Calculated properties

compound & system & theory & remark & transition level above valence band of InP (+2/0) [eV] \\
\hline
an In dangling bond (backed by two P and one O) with added Cl near the interface of HfO2 on In-terminated InP(001) & 1.0 Å into the InP from interface 2, the lower cation-terminated (001) face of InP against HfO2 & TASK & one site in one model; a lower structure may be missing; the passivant also bonds to other atoms; the same calculation in HSE06 missed its lab check & 0.26 \\
substitutional P on an In site near the Al2O3/InP(001) interface with In-terminated InP & InP side of interface 1 (upper cation-terminated (001) face, against Al2O3), 0.4 Å deep, coordinated by 3 O + 2 P & TASK & one site in one model; includes a wider rearrangement of the stack; a charge may be bound only by the small cell; the same calculation in HSE06 missed its lab check & 1.14 \\